Task: estimate the r2SCAN meta-GGA result for Zr4Zn2S (C2/m).
Answer: volume-normalised absorption cross-section of a small spherical particle in water over 400–700 nm 18 μm²/μm³ and volume-normalised absorption cross-section of a small spherical particle in water over 700–1350 nm 5.8 μm²/μm³

Task: estimate the r2SCAN meta-GGA result for Ba2Zn3Ga5 (P-4m2).
Answer: bandwidth of hyperbolic dispersion 0.00 eV and interband ε_2 averaged over 800–2500 nm 33

Task: estimate the r2SCAN meta-GGA result for CaSc3Se4 (P4/mmm).
Answer: shortest Sc–Se distance 2.66 Å and shortest Ca–Se distance 2.79 Å

Q: What does r2SCAN meta-GGA give for Mg16AgAl12 (R3m)?
A: The Ag 4d electron count per atom (filled states) is 9.8, the mean energy of the filled silver 4d states measured from the Fermi level is -5.51 eV, the Al 3p electron count per atom (filled states) is 3.0 and the mean energy of the filled aluminum 3p states measured from the Fermi level is -3.26 eV.

Task: estimate the r2SCAN meta-GGA result for SrYIn (Pnma).
Answer: average QTAIM atomic volume of Sr 23.5 Å^3, average QTAIM atomic volume of Y 22.7 Å^3 and average QTAIM atomic volume of In 56.9 Å^3

Task: estimate the r2SCAN meta-GGA result for HfZr2Ge2 (P4/mbm).
Answer: calculated fundamental gap including spin–orbit effects 0.00 eV

Q: What does r2SCAN meta-GGA give for La2MnRhSi4 (Amm2)?
A: The V/N is 19.1 Å^3/atom.

Q: What does r2SCAN meta-GGA give for Ba2SrAlGe2 (Ibam)?
A: The Ba 5p electron count per atom (filled states) is 6.0, the mean energy of the filled barium 5p states measured from the Fermi level is -14.36 eV, the Al 3p electron count per atom (filled states) is 2.1, the mean energy of the filled aluminum 3p states measured from the Fermi level is -4.10 eV, the Ge 4s electron count per atom (filled states) is 1.6 and the mean energy of the filled germanium 4s states measured from the Fermi level is -8.06 eV.

Task: estimate the r2SCAN meta-GGA result for CaP2O6 (C2/c).
Answer: c-axis electron effective mass 0.47 m_0, electron effective mass along b 0.56 m_0 and m_e* (⊥ bc) 0.60 m_0

Task: estimate the r2SCAN meta-GGA result for KAsF6 (R-3).
Answer: average QTAIM atomic volume of K 19.3 Å^3, average QTAIM atomic volume of As 5.0 Å^3 and average QTAIM atomic volume of F 14.3 Å^3

Q: What does r2SCAN meta-GGA give for K5Zr2F13 (C2/m)?
A: The conduction-band effective mass is 11.00 m_0.

Q: What does r2SCAN+rVV10 give for PtPSe4 (C2/m)?
A: The unscreened Drude plasma energy is 2.47 eV, the minimum principal-axis bare plasma energy ħω_p,min is 1.56 eV, the energy of the lowest-lying plasmon is 20.92 eV, the solar absorptance of an opaque sample is 59 %, the light transmittance τ_v of a 10 nm layer is 31 % and the bandwidth of hyperbolic dispersion is 0.16 eV.

Q: What does r2SCAN+rVV10 give for Ca6PtP2 (P-62m)?
A: The optical reflectivity R at 450 nm is 27 %, the optical reflectivity R at 550 nm is 30 %, the optical reflectivity R at 633 nm is 36 % and the optical reflectivity R at 650 nm is 37 %.

Task: estimate the r2SCAN meta-GGA result for ScNi2Pt (P4/mmm).
Answer: volume-normalised absorption cross-section of a small spherical particle in water over 400–700 nm 9.8 μm²/μm³ and volume-normalised absorption cross-section of a small spherical particle in water over 700–1350 nm 2.9 μm²/μm³

Task: estimate the r2SCAN meta-GGA result for SrCaPtZn (Amm2).
Answer: V/N 26.5 Å^3/atom

Q: What does r2SCAN meta-GGA give for Sr2PtGeN (P2_1/m)?
A: The single-crystal elastic constant C44 is 10.1 GPa, the single-crystal elastic constant C55 is 28.3 GPa, the single-crystal elastic constant C66 is 18.2 GPa, the single-crystal elastic constant C15 is -1.2 GPa, the single-crystal elastic constant C25 is 1.8 GPa and the single-crystal elastic constant C35 is 14.4 GPa.

Task: estimate the r2SCAN+rVV10 shifted to the HSE06 gap result for C15H16N2O3S (P-1).
Answer: energy at which direct absorption first reaches 1 per micrometre 3.75 eV, calculated optical absorption onset relative to E_g 0.02 eV, energy at which direct absorption first reaches 10 per micrometre 3.98 eV, linear absorption coefficient (direct transitions, 589 nm) 0.00 per μm and η_max of an ideal 0.5 μm thick solar cell (direct transitions only) 0.4 %

Task: estimate the r2SCAN meta-GGA result for Ba2SrGa2 (Immm).
Answer: V/N 36.1 Å^3/atom

Q: What does r2SCAN meta-GGA give for Y2BiIrO8 (Cmmm)?
A: The d ln μ/d ln V of the magnetic moment μ is 0.26 and the hydrostatic bulk modulus is 155 GPa.

Q: What does r2SCAN meta-GGA give for BaTl3 (Cmcm)?
A: The ω_p is 4.36 eV, the root-mean-square Fermi velocity is 7.04 ×10⁵ m/s, the ρ_0 × λ is 19.8 ×10⁻¹⁶ Ω m², the minimum plasma frequency is 1.72 eV, the ħω_p (max) is 5.60 eV and the ρ_0λ along the best axis is 11.8 ×10⁻¹⁶ Ω m².

Q: What does r2SCAN meta-GGA give for Hf4NiCuP2 (Pm)?
A: The volume-normalised absorption cross-section of a small spherical particle in water over 400–700 nm is 14 μm²/μm³ and the volume-normalised absorption cross-section of a small spherical particle in water over 700–1350 nm is 7.2 μm²/μm³.

Q: What does r2SCAN meta-GGA give for BaIr6Ga12 (R-3m)?
A: The product of resistivity and electron mean free path along the least favourable axis is 29.7 ×10⁻¹⁶ Ω m².

Task: estimate the r2SCAN+rVV10 result for Cs2CuMnSe4 (Fddd).
Answer: Se 4p electron count per atom (filled states) 4.8 and mean energy of the filled selenium 4p states measured from the Fermi level -2.62 eV

Task: estimate the r2SCAN meta-GGA result for NiRhB (Fdd2).
Answer: bandwidth of hyperbolic dispersion 0.00 eV and interband ε_2 averaged over 800–2500 nm 43

Task: estimate the r2SCAN meta-GGA result for Pd2AgZn2 (P4/mbm).
Answer: optical reflectivity R at 450 nm 56 %, optical reflectivity R at 550 nm 52 %, optical reflectivity R at 633 nm 63 % and optical reflectivity R at 650 nm 64 %

Task: estimate the r2SCAN meta-GGA result for Co3SnN (Fd-3m).
Answer: optical reflectivity R at 450 nm 50 %, optical reflectivity R at 550 nm 51 %, optical reflectivity R at 633 nm 52 % and optical reflectivity R at 650 nm 52 %

Task: estimate the r2SCAN meta-GGA result for Ba2Zn3GaGe4 (P-4m2).
Answer: shear modulus 37.5 GPa, E 92.9 GPa, Poisson ratio 0.24, ρ 6.31 g cm⁻³, hydrostatic bulk modulus 59.7 GPa and elastic anisotropy index Aᵁ 0.64

Q: What does r2SCAN meta-GGA give for Y5ZrP6 (C2/m)?
A: The Y 4d PDOS at E_F (states/eV/Y atom) is 0.22, the Zr 4d PDOS at E_F (states/eV/Zr atom) is 0.44 and the P 3p PDOS at E_F (states/eV/P atom) is 0.068.

Q: What does r2SCAN meta-GGA give for Na6IrO6 (R-3)?
A: The electron density-of-states effective mass is 9.0 m_0, the N_c at 300 K is 6.7e+20 cm⁻³, the energy distance to the next-lowest conduction band with the same spin orientation is 0.06 eV, the hole effective mass m_h* is 7.2 m_0, the hole density-of-states effective mass is 13 m_0 and the N_v at 300 K is 1.1e+21 cm⁻³.

Task: estimate the r2SCAN meta-GGA result for Sr3Ag9Ga2 (Immm).
Answer: average QTAIM atomic volume of Sr 19.6 Å^3, average QTAIM atomic volume of Ag 23.9 Å^3 and average QTAIM atomic volume of Ga 20.2 Å^3

Task: estimate the r2SCAN meta-GGA result for Fe2IrPd (P4/mmm).
Answer: wavelength of the reflectance dip 630 nm and R at the reflectance dip 60 %

Task: estimate the r2SCAN+rVV10 result for C3H9Cl4SSb (C2/c).
Answer: modulus of the sulfur nuclear quadrupole coupling e²Qq/h 31.3 MHz and highest nuclear quadrupole resonance frequency of sulfur 15.6 MHz